First-principles data

When v_{Ca} (q = 0) (next to 4 Ca and 12 Pd) in triclinic Ca3MgPd8 intermetallic (P1) (supercell of 36 atoms) is calculated with r2SCAN meta-GGA, the mean radial displacement of the defect's first coordination shell (positive outward) is -0.062 Å and the maximum atomic displacement in the host lattice is 0.477 Å.

We ran r2SCAN meta-GGA on v_{Cu} (q = 0) in hexagonal Y2AuCuSi2 (yttrium gold copper silicide) (P-6m2) (supercell of 24 atoms) and found that its mean radial displacement of the defect's first coordination shell (positive outward) is 0.027 Å and its maximum atomic displacement in the host lattice is 0.050 Å.

When v_{As} (q = 0) in hexagonal Y10Sn3As3 (yttrium tin arsenide) (P-62m) (supercell of 32 atoms) is calculated with r2SCAN meta-GGA, the mean radial displacement of the defect's first coordination shell (positive outward) is 0.036 Å and the maximum atomic displacement in the host lattice is 0.146 Å.

We ran r2SCAN meta-GGA on v_{O} (q = 0) (6-fold site) in cubic Sr6NbO8 (strontium niobium oxide) (Fm-3m) (supercell of 30 atoms) and found that its mean radial displacement of the defect's first coordination shell (positive outward) is 0.040 Å and its maximum atomic displacement in the host lattice is 0.046 Å.

We ran r2SCAN meta-GGA on v_{Zr} (q = 0) (site 2 of 2) in monoclinic Zr2Ta2WC5 (zirconium tantalum tungsten carbide) (Cm) (supercell of 30 atoms) and found that its mean radial displacement of the defect's first coordination shell (positive outward) is 0.067 Å and its maximum atomic displacement in the host lattice is 0.127 Å.

When a neutral Co vacancy (next to 12 Ni) in Co3Ni7 (C2/m) (30-atom cell) is calculated with DFT (PBEsol), the mean radial displacement of the defect's first coordination shell (positive outward) is -0.014 Å and the maximum atomic displacement in the host lattice is 0.033 Å.

When S_{Se} (q = 0) (site 7 of 7) in trigonal In8SSe7 (P3m1) (supercell of 48 atoms) is calculated with r2SCAN+D3(BJ), the mean radial displacement of the defect's first coordination shell (positive outward) is -0.051 Å and the maximum atomic displacement in the host lattice is 0.052 Å.

We ran r2SCAN+rVV10 on a neutral Ge-on-Mn antisite in MnGeCl4 (C2/m) (36-atom cell) and found that its mean radial displacement of the defect's first coordination shell (positive outward) is 0.113 Å and its maximum atomic displacement in the host lattice is 0.295 Å.

When v_{Rb} (q = 0) (14-fold site) in monoclinic Rb3As2 (rubidium arsenide) (C2/c) (supercell of 30 atoms) is calculated with r2SCAN meta-GGA, the mean radial displacement of the defect's first coordination shell (positive outward) is -0.060 Å and the maximum atomic displacement in the host lattice is 0.421 Å.

We ran r2SCAN meta-GGA on Ni_{Ru} (q = 0) in orthorhombic Ru2Co3NiAl6 intermetallic (Pmmm) (supercell of 24 atoms) and found that its mean radial displacement of the defect's first coordination shell (positive outward) is -0.003 Å and its maximum atomic displacement in the host lattice is 0.039 Å.

When a neutral As vacancy (next to 3 Al and 3 In) in In3AlAs4 (R-3m) (32-atom cell) is calculated with r2SCAN meta-GGA, the mean radial displacement of the defect's first coordination shell (positive outward) is 0.187 Å and the maximum atomic displacement in the host lattice is 0.254 Å.

When Hf_{Ti} (q = 0) (site 1 of 3) in monoclinic C2Hf2N5Ti5 (C2/m) (supercell of 42 atoms) is calculated with r2SCAN meta-GGA, the mean radial displacement of the defect's first coordination shell (positive outward) is 0.035 Å and the maximum atomic displacement in the host lattice is 0.045 Å.